Crystal  Symmetry  System  Functional  Remark  Highest optical phonon frequency at Γ [1/cm]
RuCo2GeSi2  P4mm  -  HSE  without LO-TO splitting  440
monoclinic Sr₂RuHgO₆  C2/m  constrained to the Sr₂RuZnO₆ lattice  GGA-PBEsol  without LO-TO splitting  753
In3Ga2B2P7  R3m  -  r²SCAN  without LO-TO splitting  721
cubic Mn₂CoGa  F-43m  biaxial ε∥ = +2.4%, (111) plane  GGA-PBEsol  doubtful; without LO-TO splitting  290
cubic CoMo  Pm-3m  -  GGA-PBEsol  not the ground state; without LO-TO splitting  152
W2SnS3Se3  Cm  -1.6% biaxial strain in the (001) plane  r2SCAN+D3(BJ)  without LO-TO splitting  384
trigonal GaInAsSb  P3m1  biaxial ε∥ = +0.75%, (11-20) plane  PET-MAD-S 1.6 (machine-learned potential)  without LO-TO splitting  258
monoclinic LaHgHfAs₃  P2₁/m  -  r²SCAN  without LO-TO splitting  221
cubic Ta₂WMo  Fm-3m  -  PET-MAD-S 1.6 (machine-learned potential)  without LO-TO splitting  199
cubic ZrTiMoPd  F-43m  -  PET-MAD-S 1.6 (machine-learned potential)  without LO-TO splitting  228
monoclinic Na₂ScSbTe₄  P2/m  -  MACE-MPA-0 (machine-learned potential)  without LO-TO splitting  197
rhombohedral Ir₄As₄TeSe₃  R3  -  HSE  without LO-TO splitting  283